Calculated properties

According to r2SCAN+rVV10, melt-quenched amorphous 61.3SiO<sub>2</sub>–22.7Al<sub>2</sub>O<sub>3</sub>–16MgO (mol%) (remark: a learned potential made the glass) has a density of 2.59 g/cm3.
According to r2SCAN+rVV10, melt-quenched amorphous 60SiO<sub>2</sub>–40CaO (mol%) (remark: a learned potential made the glass) has a density of 2.75 g/cm3.
At the r2SCAN+rVV10 level, amorphous Al61La25Zr14 oxide (remark: a learned potential made the glass) shows a density of 4.51 g/cm3.
According to r2SCAN+rVV10, melt-quenched amorphous 70.7TiO<sub>2</sub>–20.7PbO–8.7Nb<sub>2</sub>O<sub>5</sub> (mol%) (remark: a learned potential made the glass) has a density of 5.14 g/cm3.